When PbZn3S4 (I-42m) is calculated with r2SCAN meta-GGA, the static ε$_{r}$ is 10.
We ran vdW-DF2 on CdBa$_{2}$SbO$_{6}$ (Fm$\bar{3}$m) and found that its ν (Hill average) is 0.300, its polycrystalline longitudinal sound velocity is 4.932 km s⁻¹, its shear sound speed (polycrystalline) is 2.635 km s⁻¹ and its θ$_{D}$ from elastic constants is 344.8 K.